According to HSE06 hybrid DFT, a neutral Ti vacancy (site 4 of 4) in Ti6InBi (Amm2) (32-atom cell, from the pure elements) (remark: doubtful: it includes the strain energy of another functional's geometry) has a defect formation energy of 1.28 eV.
According to DFT-LDA, the neutral Cu$_\text{i}$ defect in cadmium zinc telluride (CdZn$_3$Te$_4$) (R3m, No. 160) (32-site supercell, all Δμ = 0 relative to the elemental phases) (remark: doubtful: it includes the strain energy of another functional's geometry) has a defect formation energy of 1.89 eV.